Q: What does harmonic transition-state theory on rev-vdW-DF2 give for CH<sub>3</sub>CH(CH<sub>3</sub>)OH* dissociation to CH<sub>3</sub>CH(CH<sub>2</sub>)OH* + H* at the (111) surface of iridium (remark: this method missed its lab check on barriers)?
A: The log₁₀ of the forward rate constant k<sub>f</sub> (s⁻¹) at 200 °C is 6.1, the log₁₀ of the forward rate constant k<sub>f</sub> (s⁻¹) at 300 °C is 7.2, the log₁₀ of the forward rate constant k<sub>f</sub> (s⁻¹) at 400 °C is 7.9, the log10 of the reverse rate constant in s⁻¹ at 300 °C, per site at unit coverages is 5.5 and the reactive sticking coefficient at 300 °C (log10) is -2.4.

Q: What does harmonic transition-state theory on r2SCAN+rVV10//rev-vdW-DF2 give for *CH<sub>3</sub>CHCH → *CH<sub>2</sub>CHCH + *H on CoSi<sub>2</sub>(111) (Si-terminated) (remark: the same calculation in rev-vdW-DF2 missed its lab check on barriers)?
A: The log₁₀ of the forward rate constant k<sub>f</sub> (s⁻¹) at 200 °C is 0.4, the log₁₀ of the forward rate constant k<sub>f</sub> (s⁻¹) at 300 °C is 2.7, the log₁₀ of the forward rate constant k<sub>f</sub> (s⁻¹) at 400 °C is 4.2 and the log10 of the reverse rate constant in s⁻¹ at 300 °C, per site at unit coverages is 3.0.

Task: estimate the harmonic transition-state theory on r2SCAN+rVV10//rev-vdW-DF2 result for the reaction SiClI2* → SiI2* + Cl* on Si-terminated TiSi(210) (axes b < c < a) (remark: the same calculation in rev-vdW-DF2 missed its lab check on barriers; only an estimate, as no saddle converged).
Answer: log₁₀ of the forward rate constant k<sub>f</sub> (s⁻¹) at 200 °C 10.8, log₁₀ of the forward rate constant k<sub>f</sub> (s⁻¹) at 300 °C 11.2 and log₁₀ of the forward rate constant k<sub>f</sub> (s⁻¹) at 400 °C 11.5

Task: estimate the harmonic transition-state theory on r2SCAN+rVV10//rev-vdW-DF2 result for the reaction Ru(chd)(CO)3* → Ru(chd)(CO)2* + CO* on Ru(0001) precovered with 1.3 chd per nm² (1.59 nm² cell, chd: 1,3-cyclohexadiene) (remark: the same calculation in rev-vdW-DF2 missed its lab check on clean surfaces' barriers; the search may have missed a lower arrangement of the layer; may be too fast, as any rise to the separated fragments isn't counted).
Answer: log₁₀ of the forward rate constant k<sub>f</sub> (s⁻¹) at 200 °C 7.9, log₁₀ of the forward rate constant k<sub>f</sub> (s⁻¹) at 300 °C 8.9, log₁₀ of the forward rate constant k<sub>f</sub> (s⁻¹) at 400 °C 9.7 and base-10 logarithm of the reaction probability per incident gas molecule at 300 °C, if not blocked by the layer 0.0

Task: estimate the harmonic transition-state theory on optB88-vdW//rev-vdW-DF2 result for the MoCl dissociation step (MoCl(a) → Mo(a) + Cl(a)) on Mo(321) with an existing silicon adlayer of 16.2 atoms/nm² (supercell area of 1.11 nm²) (remark: the same calculation in rev-vdW-DF2 missed its lab check on clean surfaces' barriers; the surface itself rearranges).
Answer: log₁₀ of the forward rate constant k<sub>f</sub> (s⁻¹) at 200 °C 6.3, log₁₀ of the forward rate constant k<sub>f</sub> (s⁻¹) at 300 °C 7.3 and log₁₀ of the forward rate constant k<sub>f</sub> (s⁻¹) at 400 °C 8.1

Task: estimate the harmonic transition-state theory on optB88-vdW//rev-vdW-DF2 result for the elementary step CH<sub>3</sub>NCH<sub>2</sub>* → CH<sub>3</sub>NCH* + H* at the N/Ti-terminated (100) surface of TiN (remark: the same calculation in rev-vdW-DF2 missed its lab check on barriers).
Answer: log₁₀ of the forward rate constant k<sub>f</sub> (s⁻¹) at 200 °C 0.4, log₁₀ of the forward rate constant k<sub>f</sub> (s⁻¹) at 300 °C 2.4, log₁₀ of the forward rate constant k<sub>f</sub> (s⁻¹) at 400 °C 3.8, log10 of the reverse rate constant in s⁻¹ at 300 °C, per site at unit coverages 6.8 and reactive sticking coefficient at 300 °C (log10) -5.0

Q: What does harmonic transition-state theory on rev-vdW-DF2 give for the reaction cyclo[C(CHCH)CHCHCHCH]* + O* → cyclo[C(CHC)CHCHCHCH]* + OH* on Co(0001) (remark: this method missed its lab check on barriers; close to its periodic image, so may depend on the cell's size)?
A: The log10(k<sub>f</sub>/s⁻¹) at 200 °C, per site at unit coverages is 0.8, the log10(k<sub>f</sub>/s⁻¹) at 300 °C, per site at unit coverages is 2.9, the log10(k<sub>f</sub>/s⁻¹) at 400 °C, per site at unit coverages is 4.5 and the log10 of the reverse rate constant in s⁻¹ at 300 °C, per site at unit coverages is 5.0.

Q: What does harmonic transition-state theory on optB88-vdW//rev-vdW-DF2 give for splitting of Al(CH<sub>3</sub>)I* into AlI* + CH<sub>3</sub>* on the mixed aluminum/scandium-terminated Al<sub>3</sub>Sc(111) surface (remark: the same calculation in rev-vdW-DF2 missed its lab check on barriers)?
A: The log₁₀ of the forward rate constant k<sub>f</sub> (s⁻¹) at 200 °C is -0.6, the log₁₀ of the forward rate constant k<sub>f</sub> (s⁻¹) at 300 °C is 1.6, the log₁₀ of the forward rate constant k<sub>f</sub> (s⁻¹) at 400 °C is 3.1 and the log10 of the reverse rate constant in s⁻¹ at 300 °C, per site at unit coverages is 6.0.

Q: What does harmonic transition-state theory on rev-vdW-DF2 give for the surface reaction TaF<sub>5</sub>(ads) + AlH<sub>2</sub>(ads) → TaF<sub>4</sub>(ads) + AlH<sub>2</sub>F(ads) on Al-terminated Al<sub>3</sub>Ta(110) (remark: this method missed its lab check on barriers)?
A: The log10(k<sub>f</sub>/s⁻¹) at 200 °C, per site at unit coverages is 12.1, the log10(k<sub>f</sub>/s⁻¹) at 300 °C, per site at unit coverages is 12.2, the log10(k<sub>f</sub>/s⁻¹) at 400 °C, per site at unit coverages is 12.3 and the log10 of the reverse rate constant in s⁻¹ at 300 °C, per site at unit coverages is 5.0.

Task: estimate the harmonic transition-state theory on r2SCAN+rVV10//rev-vdW-DF2 result for CCCHCHCHO* dissociation to CHCHCHCC* + O* at the (111) surface of copper (remark: the same calculation in rev-vdW-DF2 missed its lab check on barriers).
Answer: log₁₀ of the forward rate constant k<sub>f</sub> (s⁻¹) at 200 °C -2.3, log₁₀ of the forward rate constant k<sub>f</sub> (s⁻¹) at 300 °C 0.2, log₁₀ of the forward rate constant k<sub>f</sub> (s⁻¹) at 400 °C 2.0 and log10 of the reverse rate constant in s⁻¹ at 300 °C, per site at unit coverages 3.0

Task: estimate the harmonic transition-state theory on r2SCAN+rVV10//rev-vdW-DF2 result for cyclo[C(CH<sub>2</sub>)CCHCHCH]_ad + O_ad → cyclo[C(CH)CCHCHCH]_ad + OH_ad on the (111) surface of Pt (remark: the same calculation in rev-vdW-DF2 missed its lab check on barriers).
Answer: log10(k<sub>f</sub>/s⁻¹) at 200 °C, per site at unit coverages -4.8, log10(k<sub>f</sub>/s⁻¹) at 300 °C, per site at unit coverages -1.5, log10(k<sub>f</sub>/s⁻¹) at 400 °C, per site at unit coverages 0.8 and log10 of the reverse rate constant in s⁻¹ at 300 °C, per site at unit coverages 1.3

Task: estimate the harmonic transition-state theory on rev-vdW-DF2 result for the reaction CH2CHCHCH2* + O* → CH2CHCCH2* + OH* on Rh(211) (remark: this method missed its lab check on barriers).
Answer: log10(k<sub>f</sub>/s⁻¹) at 200 °C, per site at unit coverages -4.1, log10(k<sub>f</sub>/s⁻¹) at 300 °C, per site at unit coverages -1.3, log10(k<sub>f</sub>/s⁻¹) at 400 °C, per site at unit coverages 0.7 and log10 of the reverse rate constant in s⁻¹ at 300 °C, per site at unit coverages 1.8